Calculated properties

Compound & Space group & Case & Functional & Remark & Binding energy E$_b$ for neutral pair from neutral constituents (positive means attraction) [eV] \\
\hline
hafnium(IV) oxide (HfO$_2$) & Pca2$_1$, No. 29 & fluorine–vacancy complex (F$_{\mathrm{O}}$–V$_{\mathrm{Hf}}$) & HSE06 hybrid DFT & the host may rearrange around F_O–v_Hf(0); F_O–v_Hf can rearrange into a lower defect; v_Hf(0) can rearrange into a lower defect; the host may rearrange around v_Hf(0); v_Hf can rearrange into a lower defect & 5.08 \\